DFT results

When NbTaS3Te in P3m1 is calculated with LDA, the density of states within about 0.2 eV of the Fermi level is 0.917 states/eV per atom.
We ran r²SCAN on Mg2Y3In in P-3m1, trigonal and found that its lattice constant a is 5.347 Å, its lattice constant c is 6.553 Å, its density is 4.402 g/cm³ and its mean distance to the nearest neighbour is 3.217 Å.
We ran r²SCAN+D3(BJ) on TeS2 in R-3m (remark: doubtful: two programs disagree under rev-vdW-DF2) and found that its energy relative to the C2 structure is 45.57 meV/atom.
When CrGeN2 in P6_3/mmc, hexagonal is calculated with PET-OMat-S (machine-learned potential) (remark: without LO-TO splitting), the highest zone-center phonon frequency is 691 cm⁻¹.
When Hf2SnSiO8 in Cmm2, orthorhombic is calculated with MACE-MPA-0 (machine-learned potential), the formation energy is -2.91 eV per atom.
We ran sX-LDA on Ag3BiSe4 in P-43m and found that its calculated band gap is 0.00 eV.
We ran HISS on TaO2At in Cmcm and found that its calculated smallest direct gap is 1.517 eV.
We ran HSE06 on YSc6GaN8 in Cmmm, orthorhombic and found that its calculated band gap is 1.28 eV.
We ran MVS on Na2Al2SeS3 in P1 and found that its hole mass (harmonic mean over directions) is 1.921 m_e.
When CdBe3STe3 in R3m, rhombohedral is calculated with B1WC, the volume is 22.5 Å³ per atom.
We ran MACE-MPA-0 (machine-learned potential) on Mo2Rh in I4/mmm, tetragonal and found that its formation energy is -0.05 eV per atom.
When Ag3TiF7 in R3m, rhombohedral (uniaxial strain ε = +2% along [11-20]) is calculated with r²SCAN+rVV10, the volume is 13.0 Å³ per atom.
We ran r²SCAN on MgAgZn in I4mm, tetragonal (remark: doubtful) and found that its resistivity times mean free path, ρλ (along c) is 12.51 10⁻¹⁶ Ω m².
When Sc4RuCo in I422, tetragonal is calculated with HSE06, the calculated band gap is 0.00 eV.
We ran r²SCAN+D3(BJ) on Zn2TeS in P1, triclinic and found that its mean distance from S to its 4 nearest neighbours is 2.369 Å.
When Cu2CdSnS2Te2 in Fmm2, orthorhombic is calculated with PBEsol, the bulk modulus is 60 GPa.
We ran N12 on TaNb2Mo2Rh in I4mm (at 12 GPa) and found that its volume is 15.5 Å³ per atom.
When Sc3ZnO in Pm-3m, cubic is calculated with MS0, the volume is 16.7 Å³ per atom.
We ran PBEsol on Rh2Fe3 in I4/mmm and found that its density of states within about 0.2 eV of the Fermi level is 1.003 states/eV per atom, its spin polarisation near the Fermi level is -45.26 %, its shear modulus (Hill average) is 86.17 GPa, its Young's modulus (Hill average) is 226.8 GPa, its elastic constant C11 is 276.0 GPa and its elastic constant C12 is 167.6 GPa.
When CaFeMnP2 in I-4m2, tetragonal is calculated with MACE-MPA-0 (machine-learned potential) (remark: doubtful: it relaxed to a cell whose proportions differ from the given one's by over 8%), the bulk modulus is 96 GPa.
We ran LDA on Ti2W3C2N3 in P-6m2, hexagonal and found that its volume is 9.9 Å³ per atom.
We ran LDA on ZrTiAu in I4mm, tetragonal and found that its density of states within about 0.2 eV of the Fermi level is 0.658 states/eV per atom, its mean Fermi velocity is 3.217 10⁵ m/s, its shear modulus (Hill average) is 55.15 GPa, its Young's modulus (Hill average) is 147.8 GPa, its elastic constant C11 is 222.1 GPa and its elastic constant C12 is 101.2 GPa.
We ran HSEsol on Ag2CuSnS4 in Fmm2, orthorhombic and found that its density of states within about 0.4 eV of the Fermi level is 0.434 states/eV per atom and its highest zone-centre vibration of the computed cell is 339.1 cm⁻¹.
We ran LDA on LiNaMoO4 in I-4, tetragonal and found that its volume is 15.2 Å³ per atom.